Computed values

amorphous InGaZnO4, Zn atom (bonded to 5 O; 3.82 Å from the defect) at interstitial H (charge -1; as H on metal; nearest metals In at 1.9 Å, In at 1.9 Å, Ga at 2.8 Å, Ga at 2.8 Å and Zn at 3.2 Å)
functional: r²SCAN
remark: such values missed their lab check; a learned potential made the glass; usually not the lowest form at this charge; includes a lasting rearrangement of the glass
C_Q (e²qQ/h) of ⁶⁷Zn: 18.5 MHz
EFG tensor asymmetry: 0.24

a-In-Zn-O (cation ratio In:Zn = 1:3), Zn atom (bonded to 4 O; 3.76 Å from the defect) at an O vacancy holding one H (charge +1; as H on metal; the missing O was bonded to 3 In and 1 Zn; nearest metals Zn at 2.0 Å, In at 2.1 Å, In at 2.2 Å, In at 2.7 Å and Zn at 2.8 Å)
functional: r²SCAN
remark: such values missed their lab check; a learned potential made the glass
C_Q (e²qQ/h) of ⁶⁷Zn: 9.6 MHz
EFG tensor asymmetry: 0.33